Tl2MoO6 (Pbca, no. 61) was studied in r2SCAN, where its ΔE_f equals -1.36 eV atom⁻¹.

RuCu3Si3 (P-3m1, no. 164) was studied in r2SCAN, where its mean atomic volume equals 12.8 Å3/atom.

Within r2SCAN+rVV10, BiPa2S6 (C2/m) is found to have a mean atomic volume of 23.5 Å3/atom.

Within PBEsol, FeCo3Rh4Si4 (Pm, no. 6) is found to have a B_0 of 226 GPa.

Within r2SCAN, Zn4CO (P21, no. 4) is found to have a total magnetic moment per atom of 0.00 Bohr magnetons per atom.

Within r2SCAN, PdHf2O6 (C2/c, no. 15) is found to have a mean atomic volume of 12.1 Å3/atom.

Within r2SCAN, tetragonal scheelite BiVO4 is found to have a total magnetic moment per atom of 0.00 Bohr magnetons per atom.

Co4Rh5Pt (P-3m1, no. 164) was studied in r2SCAN (remark: the magnetic order is undecided), where its largest atomic magnetic moment equals 2.09 μB, its spontaneous magnetization equals 0.76 T, its absolute spin polarisation at the Fermi level equals 22 % and its lowest energy among non-FM spin configurations, referenced to FM equals 3 meV per magnetic atom.

Co2IrSb (I-4m2, no. 119) was studied in r2SCAN, where its magnetization μ_0M (r2SCAN) equals 0.52 T, its magnetocrystalline anisotropy field from self-consistent r2SCAN calculations equals -13.4 T, its upper bound on (BH)_max from self-consistent r2SCAN equals 0 kJ/m³ and its dimensionless magnetic hardness calculated self-consistently with r²SCAN equals 0.00.

Within r2SCAN, TiNbCrMnNi (P21/m, no. 11) is found to have a largest atomic magnetic moment of 2.64 μB, a spontaneous magnetization of 0.05 T and an absolute spin polarisation at the Fermi level of 14 %.

Hf3TaGaSi(111) surface (C2, no. 5) was studied in r2SCAN, where its surface energy per unit area equals 2.30 J/m2.

Mn3AgAsTe2(015) surface (Imm2, no. 44) was studied in r2SCAN+rVV10, where its surface energy per unit area equals 0.47 J/m2.

CaCu3SnTc3O12 (Pmmn, no. 59) was studied in r2SCAN+U (remark: the magnetic order is undecided), where its total magnetic moment per atom equals 0.03 Bohr magnetons per atom.

HfCoRhSn (F-43m, no. 216) was studied in r2SCAN, where its ΔE_f equals -0.62 eV atom⁻¹.

CuMnOSe (P1) was studied in r2SCAN+rVV10, where its crystal density equals 5.59 g/cm^3, its energy above the lowest-energy combination of other phases equals 77 meV per atom, its cohesive energy E_c equals 4.34 eV atom⁻¹ and its total DOS at the Fermi energy equals 0.29 per eV per atom.

Within r2SCAN, LiMnNiGe (F-43m, no. 216) is found to have a total magnetic moment per atom of 1.00 Bohr magnetons per atom.